First-principles data

DFT-r2SCAN predicts that orthorhombic Ca5TaN5 (Pbcm, orthorhombic) has a shortest Ta–N distance of 1.93 angstrom and a shortest Ca–N distance of 2.38 angstrom.
DFT-r2SCAN gives tetragonal Sc4FeRh5 (P4/mmm, tetragonal) a shortest Fe–Rh distance of 2.65 angstrom and a shortest Sc–Rh distance of 2.76 angstrom.
DFT-r2SCAN predicts that NbNiCu (P-6m2) has a shortest Ni–Cu distance of 2.41 angstrom and a shortest Nb–Nb bond length of 2.61 angstrom.
r²SCAN+rVV10 predicts that triclinic C12H8O4 (P-1, triclinic) has a shortest H–O distance of 1.02 angstrom, a shortest C–H distance of 1.08 angstrom, a shortest C–O distance of 1.24 angstrom and a shortest C–C bond length of 1.37 angstrom.
DFT-r2SCAN predicts that CuCrHfS4 (P2/m) has a shortest Cu–S distance of 2.41 angstrom, a shortest Cr–S distance of 2.44 angstrom and a shortest Hf–S distance of 2.53 angstrom.
r²SCAN+U+rVV10 predicts that monoclinic Li2MnI5 (Cm, monoclinic) has a shortest Mn–I distance of 2.71 angstrom and a shortest Li–I distance of 2.82 angstrom.
r²SCAN+rVV10 gives monoclinic Sr3Au4Sb2 (C2/m, monoclinic) a shortest Au–Sb distance of 2.71 angstrom, a shortest Au–Au bond length of 2.72 angstrom and a shortest Sr–Au distance of 3.38 angstrom.
DFT-r2SCAN predicts that rhombohedral SrCa2Mg2Ga2 (R-3m, rhombohedral) has a shortest Mg–Ga distance of 2.82 angstrom, a shortest Ca–Ga distance of 3.13 angstrom and a shortest Sr–Mg distance of 3.58 angstrom.